formula & space group & system & theory & result \\
\hline
ordered PtSe0.75S1.25 & P3m1 & - & r²SCAN+D3(BJ) & softest optical mode frequency at q = 0 (negative if unstable) 104.3 1/cm \\
AuAlS2 & R-3m & - & r²SCAN+D3(BJ) & softest optical mode frequency at q = 0 (negative if unstable) 90.67 1/cm; direction-averaged lattice contribution to the thermal conductivity at room temperature 20.23 W/(m·K); 300 K lattice thermal conductivity (LTC) transverse to the c axis 16.83 W/(m·K); c-axis phonon thermal conductivity κph at room temperature 27.04 W/(m·K); directionally averaged lattice thermal conductivity at room temperature without isotope scattering 20.32 W/(m·K) \\
MgZn2Ge3 & Cmmm & - & PBEsol & softest optical mode frequency at q = 0 (negative if unstable) 40.15 1/cm \\
TaNb2Mn & Immm & in the HfNb2Mn lattice & PBEsol & softest optical mode frequency at q = 0 (negative if unstable) 131.8 1/cm \\
Ca4Au4Bi3As & Imm2 & - & PET-OMat-S (machine-learned potential) & softest optical mode frequency at q = 0 (negative if unstable) -38.93 1/cm \\
MnIrCoSi & F-43m & at 12 GPa & PBEsol & softest optical mode frequency at q = 0 (negative if unstable) 219.5 1/cm \\
Nb4Au & I4/m & - & HSE06 & softest optical mode frequency at q = 0 (negative if unstable) 108.5 1/cm \\
WAl2 & Cmcm & - & PBEsol & softest optical mode frequency at q = 0 (negative if unstable) 124.3 1/cm \\
ordered BeS0.5Se0.5 & I-42d & pressurized to 5 GPa & r2SCAN & softest optical mode frequency at q = 0 (negative if unstable) 166.4 1/cm; direction-averaged lattice contribution to the thermal conductivity at room temperature 67.87 W/(m·K); 300 K lattice thermal conductivity (LTC) transverse to the c axis 67.17 W/(m·K); c-axis phonon thermal conductivity κph at room temperature 69.29 W/(m·K); directionally averaged lattice thermal conductivity at room temperature without isotope scattering 89.18 W/(m·K) \\
Cs2AsOF5 & I4mm & - & MACE-MPA-0 (machine-learned potential) & softest optical mode frequency at q = 0 (negative if unstable) 46.32 1/cm \\
AuGeAs2 & C2/m & at 10 GPa & BLYP & softest optical mode frequency at q = 0 (negative if unstable) 60.91 1/cm \\
LiOsF6 & P312 & - & HSE06 & softest optical mode frequency at q = 0 (negative if unstable) 119.7 1/cm \\